Calculated properties

Task: estimate the HSE06 result for As on Si's site near the interface of SiO2 on the polar faces of 4H-SiC (2.5 Å into the amorphous SiO2 from interface 2, the C face, (000-1), of 4H-SiC against SiO2, at a site bonded to 1 C + 3 O) (remark: one site in one model; its depth differs with its charge; this method missed its lab check; includes rebonding).
Answer: E_vert(0 → +1) − EV in 4H-SiC 0.01 eV, lattice relaxation energy following the vertical 0 → +1 transition 1.77 eV and offset ΔQ of the potential energy minima in the configuration coordinate diagram, +1/0 12.9 amu^½ Å